DFT results

compound & symmetry & case & theory & remark & result \\
\hline
the reactant complex of the gas-phase abstraction Cu(iPr-amd) + O → Cu(CH3CH(CH3)NC(CH3)NC(CH3)CH3) + OH & - & triplet; iPr-amd: N,N'-diisopropylacetamidinate & PW6B95-D3(BJ)//ωB97X-D3(BJ) & not checked against measurements & relative enthalpy ΔH at 298 K (isolated reactants taken as zero) -256.8 kJ mol⁻¹ \\
α-quartz SiO2 & #154 & sodium interstitial defect adjacent to germanium at the silicon position (Na(i)–Ge(Si)), charge 0, spin 1/2, about C1 symmetry, nucleus: O with 1 Si at 1.60 Å, 1 Ge at 1.85 Å and 1 Na at 2.19 Å, 1.85 Å from the atom with the most spin & DFT-HSE06 & this charge is never the stable one & Fermi contact hyperfine coupling a_iso of ¹⁷O -32.0 MHz; anisotropic ¹⁷O hyperfine coupling constant b (A∥ = a + 2b) -4.84 MHz; quadrupolar coupling constant χ of oxygen-17 -6.04 MHz; electric field gradient asymmetry parameter 0.29; N↑ − N↓ in the atom's Voronoi cell 0.030 electrons; s-projected spin magnetization within the atom's PAW sphere 0.004 electrons \\
one-layer MoS2 with 2.9 S atoms per nm² replaced by F & - & recoil ejection of Mo from the surface, kick along the outward normal to the Mo atom, which has 3 Mo-S and 3 Mo-F bonds to the surface and lies 1.51 Å below the highest atom, 1.40 nm² cell at 0 K & r2SCAN molecular dynamics & not checked against measurements; may be off, as the trajectory didn't conserve energy well; it probably has to squeeze past another atom; from the kinematics of one elastic head-on hit from behind, so not a sputtering threshold & minimum incident He ion energy to reach the recoil threshold 60.3 eV; minimum incident Ne ion energy to reach the recoil threshold 16.1 eV; minimum incident Ar ion energy to reach the recoil threshold 11.2 eV; minimum incident Kr ion energy to reach the recoil threshold 9.31 eV; minimum incident Xe ion energy to reach the recoil threshold 9.50 eV; threshold incident electron energy E_th for knock-on ejection 311 keV \\
reaction AlCpI2* → AlCpI* + I* on Al/Cu-terminated η2-CuAl(001) (axes b < c < a) & - & - & harmonic transition-state theory on optB88-vdW//rev-vdW-DF2 & the same calculation in rev-vdW-DF2 missed its lab check on barriers; an adsorbate's ring lies on the surface, and has nearly left its metal; the barrier may be too low, as DFT didn't follow the whole path & log10 of the forward rate constant in s⁻¹ at 200 °C 9.7; log10 of the forward rate constant in s⁻¹ at 300 °C 10.6; log10 of the forward rate constant in s⁻¹ at 400 °C 11.2 \\
diffusion of subsurface O toward the Si-terminated ZrSi2(021) surface & - & axes c < a < b, 1.6 O atoms/nm², from its most stable site 2.58 to 5.16 Å deep to that up to 2.58 Å deep & RPBE on rescaled rev-vdW-DF2 geometries & not checked against measurements; not the effective barrier, as the route passes a lower minimum that would trap the atom & energy of the saddle point relative to the starting site, without zero-point energy 0.66 eV \\
loss of one H atom from adsorbed HfH(NH)F to the Hf/N-terminated HfN(100) surface, leaving Hf(NH)F* and H* & - & - & harmonic transition-state theory on optB88-vdW//rev-vdW-DF2 & the same calculation in rev-vdW-DF2 missed its lab check on barriers & log10 of the forward rate constant in s⁻¹ at 200 °C 4.6; log10 of the forward rate constant in s⁻¹ at 300 °C 6.0; log10 of the forward rate constant in s⁻¹ at 400 °C 7.0; log10(k_rev/s⁻¹) at 300 °C, per site at unit coverages 9.0 \\
indium gallium oxide (amorphous, 1 In per 2 Ga) & - & Ga atom (bonded to 4 O; 3.56 Å from the defect) at an O vacancy (charge +2; the missing O was bonded to 3 In and 1 Ga; nearest metals In at 2.3 Å, In at 2.3 Å, Ga at 2.5 Å, In at 2.9 Å and Ga at 3.6 Å) & DFT-r2SCAN & not checked against measurements; a learned potential made the glass; includes a lasting rearrangement of the glass; without the cell's charged background, about 0.2 eV higher per unit of positive charge; with the core hole its sign may differ & initial-state gallium 1s core-electron binding energy minus its mean value in the film without defects -0.03 eV; initial-state ΔBE(Ga 1s) vs. the same atom without the defect 0.15 eV \\
SiO2/GaN structure with polar interfaces & - & O atom (bonded to 2 Si at 1.64 to 1.65 Å with an angle of 139°; 2.3 Å from the defect's centre; 2.6 Å into the amorphous SiO2 from the interface at the Ga face (0001) of GaN) at an O vacancy (charge 0; 0.7 Å into the amorphous SiO2 from the interface at the Ga face (0001) of GaN) in a stack & PBEsol ΔSCF on HSE06 geometries & atoms' shifts narrowly missed their lab check; one small model of the interface & ΔE_B(O 1s) relative to the same atom in the defect-free system -0.22 eV; initial-state contribution to the O 1s core-level shift relative to the same atom without the defect 0.13 eV; final-state contribution to the O 1s core-level shift relative to the same atom without the defect -0.35 eV \\
amorphous In-Ga-Zn oxide (In:Ga:Zn = 1:1:2) & - & In atom (bonded to 4 O; to 5 O without the defect; 2.14 Å from the defect) at an O vacancy holding one H (charge -1; as H on metal; the missing O was bonded to 2 In and 2 Zn; nearest metals Zn at 1.7 Å, Zn at 2.0 Å, In at 2.1 Å, In at 2.1 Å and In at 3.1 Å) & HSE06 on r2SCAN geometries & such values missed their lab check, which had only other elements; a learned potential made the glass; it may ionize in a larger cell; metals trap two of the electrons, and in HSE06 such forms are almost never as stable as charge +1 & C_Q(¹¹⁵In) -190 MHz \\
a free-standing (001) film of 6 cation layers cut from monoclinic (P21/c) HfO2 & - & 2×1 cell, bare, doped with 1 Ba for Hf and 1 O vacancy per 53 Å² cell, dopants in the outermost cation layer & one-shot HSE06 on r2SCAN+rVV10 orbitals and geometries & the same calculation in r2SCAN+rVV10 missed its lab check; includes a lasting rearrangement of the host & E_seg(Ba) from mid-film, negative when favorable -3.961 eV per Ba \\
hydroxylated (0001) surface of α-Al2O3 at a bridging OH coverage of 15.3 nm⁻² & - & band of the O-H stretch of weakly hydrogen-bonded OH bonded to two Al (one mode per cell) at the reacting site before the step O-MoCl4* + H2O → O-MoCl3(OH)* + HCl (earlier: MoCl5 binds at O-H and loses Cl as HCl), 1.4 nm² cell & DFT-PBEsol & not checked against measurements & infrared intensity per cell for polarization perpendicular to the surface 130 km/mol \\
SiH3Cl* → SiH2Cl* + H* over Si-terminated NbSi2(10-12) in the presence of 3.9 N(CH3)2 per nm² & - & 1.53 nm² cell & harmonic transition-state theory on optB88-vdW//rev-vdW-DF2 & the same calculation in rev-vdW-DF2 missed its lab check on clean surfaces' barriers; the layer rearranges into a higher form than its reference, and a lower one may exist; any barrier to entering the layer is left out & log10 of the reactive sticking probability at 300 °C, assuming no blocking by the layer -3.0 \\